[r2SCAN+rVV10] β-phase Ga₂O₃ (010) facet with a hydroxyl layer of 5.8 terminally bound and 5.8 bridge-bonded OH per nm², N atom (in H3N2; bonded to H and N, and to Ga of the surface; accepting an H bond from O) of the adsorbed product of the step OH* + N2H4 → NHNH2* + H2O, adsorbate coverage of 0.73 per nm² (remark: the product may have lower forms): N-H bond distance = 1.02 Å, d_N-N = 1.46 Å, N–Ga bond length to the surface = 1.87 Å, H-bond distance as acceptor, measured to the H on the donor O = 1.87 Å, height relative to the topmost heavy atom of the surface before adsorption = 0.1 Å
[r2SCAN+rVV10] bare Ir(111), N atom (in a molecule with no bond to the surface; bonded to H and 2 Si) of intact adsorbed SiMe3(NHSiMe3), coverage 0.98 per nm² (remark: at best metastable, as a reacted form is lower): N-H bond distance = 1.02 Å, shortest N-Si bond distance = 1.73 Å, d_max(N–Si) = 1.74 Å, height relative to the topmost heavy atom of the surface before adsorption = 3.6 Å